Simulation summary

With LAK on r2SCAN+rVV10 geometries, we obtain for the 2H polytype of MoS2 (P63/mmc) with rhenium replacing 12.5% of the molybdenum (2.3×10²¹ dopant atoms per cm³) (layered bulk crystal, periodic neutral dopants, pristine r2SCAN+rVV10 cell, no SOC) (remark: not checked against measurements) a penetration of the Fermi level into the rigid conduction band of the undoped host filled with as many electrons of 0.181 eV and a rigid-band density of states at the Fermi level of the undoped host at the same electron concentration of 2e+22 per eV per cm³. With HSE06 on r2SCAN geometries, we obtain for an O atom (neighbours Ga at 1.88 Å (which has 4 O), Ga at 1.90 Å (4 O), In at 2.07 Å (4 O); 2.77 Å from the defect) at an O vacancy (charge +1; the missing O was bonded to 3 In; nearest metals In at 2.0 Å, In at 2.2 Å, In at 2.3 Å, Ga at 3.3 Å and Ga at 3.7 Å) in amorphous InGaZnO4 of low density (4.75 g/cm³) (remark: not checked against measurements; a learned potential made the glass; this form is never the stable one in HSE06) a ¹⁷O isotropic hyperfine coupling constant of -110 MHz, a ¹⁷O hyperfine principal value (smallest in magnitude) of -100 MHz, a principal ¹⁷O hyperfine coupling constant of intermediate magnitude of -100 MHz and a ¹⁷O HFC tensor principal value of greatest magnitude of -131 MHz. Calculations on Si3Ge (P-4m2) doped to a level of 2.5×10²⁰/cm³ by replacing 2.08% of its Ge with P (chemically ordered alloy, periodic neutral impurities, r2SCAN lattice of the undoped host) with DFT-r2SCAN (remark: not checked against measurements) yield a spin-orbit correction to the Fermi energy measured from the conduction band minimum of the undoped host with rigid bands at the same electron density of 0.000 eV. Calculations on the reaction Si-O + H2O → Si-OH + H-O of one molecule with one Si-O bond in organosilicate glass (SiCOH) with two methyl groups to three Si (modelled as Si27C18O45H54) (at one 1.61 Å bond picked as typical, with the attacked Si bonded to 4 O, and the leaving O to 2 Si at an angle of 145° to the bond) with r2SCAN on r2SCAN+rVV10 geometries (remark: not checked against measurements; the glass is a bond-switching model) yield a ΔE(free molecule + empty glass → pre-reaction complex) of -0.34 eV. Calculations on a sodium-on-gallium substitution (Na_Ga) in monoclinic gallium oxide (charge -1, spin 1/2, on the Ga site with 6 O at a mean 2.00 Å, about C1 symmetry, nucleus: O with 2 Ga at 1.77 to 1.78 Å and 1 Na at 2.11 Å, 3.18 Å from the atom with the most spin) with DD-PBE0 on HSE06 geometries (remark: the sign means little, as η is near 1) yield a CQ(¹⁷O) of -5.22 MHz. Calculations on gaseous Co(CO)2(NO)(CNMe)⁻ (doublet, anion of: dicarbonyl(methyl isocyanide)(nitrosyl)cobalt) with ωB97X-D3(BJ) yield a shortest Co–C bond length (central atom to ligand) of 1.767 angstrom, a center-to-ligand d_max(Co–C) of 1.832 angstrom, a Co–N distance (center to ligand) of 1.832 angstrom, a minimum bond angle θ(C–Co–C) of 102 deg, a largest ∠C–Co–C of 114 deg and a smallest C–Co–N valence angle of 109 deg. Calculations on the gas-phase ion-pair formation e⁻ + SiMe3(NHMe) → SiMe3⁻ + NHMe⁺ (rearranged) + e⁻ with PBE0-D3(BJ)//ωB97X-D3(BJ) (remark: not checked against measurements) yield a 0 K thermochemical limit for the reaction of 9.50 eV. Calculations on a phosphorus interstitial (P_i) in titanium monosilicide in Pnma with DFT-PBEsol (remark: not checked against measurements) yield a ΔEf relative to the most stable P site (Ti-rich limit set by E_f = 0 for a native defect) of 5.43 eV, a ΔEf relative to the most stable P site (Si-rich limit set by E_f = 0 for a native defect) of 2.10 eV and a formation energy above that of the most favorable P site, for chemical potentials at the middle of their allowed range of 3.76 eV. Calculations on gaseous MoCpCl(CO)3⁻ (doublet, anion of: tricarbonylchloro(cyclopentadienyl)molybdenum) with ωB97X-D3(BJ) yield a shortest Mo–C bond length (central atom to ligand) of 1.929 angstrom, a center-to-ligand d_max(Mo–C) of 2.498 angstrom, a distance between the molybdenum and chlorine atoms of 2.785 angstrom, a minimum bond angle θ(C–Mo–C) of 83 deg, a largest ∠C–Mo–C of 96 deg and a smallest C–Mo–Cl valence angle of 76 deg. With transition-state theory on r2SCAN+rVV10, we obtain for HfCl4 adsorbed on a full inhibitor layer of aniline (bound by aniline → C6H6N* + H*; 4.5 per nm²) on bare C54-TiSi2(001) slab (1.57 nm² supercell, gas pressure 10 Pa) (remark: not checked against measurements; the slab has a lower form; with estimated vibrations) a log10 of the equilibrium fractional coverage by the intact molecule at 250 °C, ignoring reactions of -10.4. Calculations on the gas-phase dissociation SiOClBr → SiOCl + Br with CCSD(T)//ωB97X-D3(BJ) (remark: not checked against measurements) yield an energy required to break the bond at T = 0 K of 3.58 eV. With ωB97M-V//ωB97X-D3(BJ), we obtain for dissociative electron capture by gaseous CoClBr to give CoCl + Br⁻ (remark: not checked against measurements) a 0 K thermochemical limit for the reaction of 0.27 eV. With r2SCAN+rVV10, we obtain for O2 adsorbed at the bare (100) face of cubic TaN, distorted (molecular adsorbate, areal density 0.65 nm⁻²) (remark: the thin slab distorts; the surface is metastable, as it has a lower form; at best metastable, as a reacted form is lower in r2SCAN+rVV10) an adsorption-induced deformation energy of the surface of 0.84 eV, an adsorbate distortion energy of 1.47 eV, an interaction energy between the distorted adsorbate and distorted surface of -6.35 eV, a nonlocal correlation contribution to the adsorption energy (dispersion) of -0.15 eV, a ΔE_ZPE on adsorption of 0.06 eV and a harmonic wavenumber of the highest-frequency adsorbate mode of 700 cm-1. Calculations on the Σ13 (320)[001] symmetric tilt grain boundary in CsCl-type RhAl with r2SCAN + Landauer transport (remark: this method missed its lab check on pure metals' clean boundaries) yield a RA product of 3.98 fΩ m², an average reflection probability R of 62.8 % and a Landauer–Büttiker conductance per unit area of 0.1580 ×10¹⁵ S/m². Calculations on an ordered monolayer of the silanetriol C8H20O3Si (O-H* + R-Si(OH)3 → O-Si(OH)2R* + H2O, R = octyl) on surface-hydroxylated alpha-Al2O3(0001) with bridged OH groups at an areal density of 15.3 nm⁻² (5.11 molecules per square nanometre, with 1 in the computational cell) with optB88-vdW on rev-vdW-DF2 geometries (remark: this kind of calculation missed its lab check; such changes were mostly too negative; the silanes aren't cross-linked) yield a coating-induced work function change Δφ from the vacuum level shift under flat-band conditions of 0.98 eV. With ωB97M-V//ωB97X-D3(BJ), we obtain for the gas-phase dissociative ionization e⁻ + BHBr2 → BBr2⁺ + H + 2 e⁻ (remark: not checked against measurements) a 0 K thermochemical limit for the reaction of 11.47 eV.